Calculated properties

Within HSE06, CdGePSb (space group I2$_1$2$_1$2$_1$) is found to have a computed min. direct gap of 0.546 eV and a reciprocal of the direction-averaged inverse hole effective mass of 0.106 m₀.
SnCdSeTe (space group P6$_3$mc) was studied in r2SCAN+rVV10, where its computed min. direct gap equals 0.630 eV.